F solute atom at the [1-10]-axis Σ3 symmetric tilt CSL boundary on the (112) plane of bcc W (one solute atom per 0.74 nm²) was studied in r²SCAN (remark: this method missed its lab check), where its solute binding energy at the most stable site relative to a substitutional site in bulk W, negative if bound equals -1.15 eV.